Computed values

crystal & space group & method & energy relative to the C2/m ordering with 71% unlike pairs [meV/atom] \\
\hline
orthorhombic PdRbCsSe2 & Imm2 & r²SCAN & 0.902 \\